r2SCAN+rVV10 predicts that the reaction In(hfac)2* + F* → In vacancy + InF(hfac)2(g) at a top In atom (originally bonded to 3 O and 3 F) on fluorinated bixbyite In2O3(111) with 3.4 F/nm² (1.78 nm² supercell) (remark: not checked against measurements; a state may be metastable) has a ΔE_des of the etch product of 5.08 eV. PBE0-D3(BJ) gives the gas-phase reaction Mg(acac)2(AsH3) → Mg(acac)2 + AsH3 (acac: acetylacetonato) (remark: a ligand is only loosely held) a d(Mg-As) to the leaving ligand in the reactant of 3.837 Å, an overall Wiberg-Mayer bond order between the leaving ligand and the rest of the complex of 0.00, a total Bader charge of the departing ligand in the reactant complex of 0.00 e and an electronic dissociation energy to unrelaxed fragments of 19 kJ mol⁻¹.